Calculated properties

| Compound | System | Functional | Remark | Direct multiphonon capture cross-section at 300 K (electron capture at charge -1) [cm²] |
|---|---|---|---|---|
| monoclinic HfO₂ | Ir-on-Hf substitution, μ_tot(q = -1) = 0 μB, μ_tot(q = -2) = 1 μB | DD-r²SCAN + one-dimensional multiphonon theory with HSE06 coupling | a lower electronic state was found; one charge is never the lowest (negative U); one vibration describes it poorly; such values missed their lab check badly, and real capture can be far faster | 8.3e-16 |